First-principles data

With WC, we obtain for a (111) film of NiTi2 (about 10 Å thick, with W for the outermost Ti) a DOS near EF (about ±0.2 eV) of 1.251 states/eV per atom.